Calculated properties

Formula, Space group, Functional, Remark, Result
TmRu₂Si₂, "I4/mmm, tetragonal", r2SCAN meta-GGA, -, shear modulus G 85 GPa; elastic modulus (E) 219 GPa
BaScF₅, "C2/c, monoclinic", HSE06 hybrid DFT, -, computed E_gap 8.4 eV
BaZn₂O₃, "Cmcm, orthorhombic", HSE06 hybrid DFT, -, computed smallest valence-to-conduction band separation at the same k-point 2.92 eV
arsenopyrite-type FeAsTe, -, r2SCAN+rVV10, -, formation enthalpy -0.2 eV per atom
La₂(CN₂)NCl, "Cmmm, orthorhombic", HSE06 hybrid DFT, -, computed E_gap 2.7 eV
BaIn₆Sn(100), "P4/mmm, tetragonal", r2SCAN meta-GGA, "on the BaIn2Sn side of (100), next to Ba and In", "activation barrier Ea for H₂(ads) dissociation calculated with the r2SCAN functional 0.99 eV; dissociative adsorption barrier of gas-phase H₂ (r2SCAN) 0.908 eV; adsorption energy ΔE_ads of H₂ dissociated into neighboring fragments, calculated with r2SCAN 0.52 eV; TS energy for H₂ bond scission calculated with the r2SCAN meta-GGA 0.91 eV"
Bi₃PdTa₁₂O₃₆, "P1, triclinic", r2SCAN meta-GGA, the magnetic order is undecided, total magnetic moment per atom 0.1 μ_B/atom
Fe₄Pt, "I4/m, tetragonal", r2SCAN meta-GGA, -, formation enthalpy -0.2 eV per atom